Simulation summary

| Compound | System | Theory | Remark | Result |
|---|---|---|---|---|
| Nb adatom on a free-standing 1T-PtSe2 monolayer with a nearest-neighbour Se divacancy across the layer, one vacancy in the top and one in the bottom face | - | HSE06+rVV10 on r2SCAN+rVV10 geometries | the same calculation in r2SCAN+rVV10 missed its lab check; may not be converged | saddle-point energy for passing through, measured from the free-atom limit -5.92 eV |
| single H atom on a freestanding h-BN monolayer with one B vacancy | - | HSE06-D3(BJ) on r2SCAN+rVV10 geometries | r2SCAN+rVV10 missed the one such barrier measured; the top is no saddle, but the path's highest minimum; partly strain, at r2SCAN+rVV10's lattice constant | E(TS) − E(sheet) − E(free atom) for passage through the sheet -5.15 eV; transition-state energy for crossing the sheet vs. ½ H2 -2.89 eV; transmission transition-state energy referenced to the adsorbed atom on the undefected layer -5.12 eV |
| free-standing monolayer 1T-PtSe2 with one Pt vacancy and one adsorbed Mg atom | - | r2SCAN+rVV10 | this method missed its lab check; may not be converged | saddle-point energy for passing through, measured from the free-atom limit -1.31 eV; formation energy of the pass-through transition state, referenced to bulk Mg 0.51 eV; energy difference between the penetration transition state and an adatom on the pristine sheet, positive if the transition state is higher -0.33 eV |
| single F atom on free-standing 1L h-BN with a 21.8° 5–7 tilt grain boundary and N–N bonds | inequivalent top and bottom sides of the relaxed defect, top assigned to one of them by convention | RPBE-D3(0) on r2SCAN+rVV10 geometries | r2SCAN+rVV10 missed the one such barrier measured; bonds of the sheet break open; partly strain, at r2SCAN+rVV10's lattice constant | E(TS) − E(sheet) − E(free atom) for passage through the sheet 1.10 eV; transition-state energy for crossing the sheet vs. ½ F2 2.07 eV; transmission transition-state energy referenced to the adsorbed atom on the undefected layer 2.89 eV |